Calculated properties

Formula	System	Functional	Length of the newly formed Zr-O bond in the product [Å]
hydroxylated monoclinic ZrO2(-111), with 4.5 bridging OH per nm²	reaction O-H* + ZrCp(NMe2)3 → O-Zr(C5H5)(NMe2)2* + HNMe2 (first ligand exchange), 1.33 nm² cell	r²SCAN+rVV10	2.29